Computed values

compound  case  method  shortest Gd–S bond length, q = -1 [angstrom]  magnitude of the Gd displacement from its lattice site for defect charge -1 [angstrom]  shortest Gd–S bond length, q = -2 [angstrom]  magnitude of the Gd displacement from its lattice site for defect charge -2 [angstrom]  shortest Gd–S bond length, q = -3 [angstrom]  magnitude of the Gd displacement from its lattice site for defect charge -3 [angstrom]
2H-S₂W  Gd_W  DD-RSH-CAM  2.59  0.02  2.59  0.01  2.59  0.01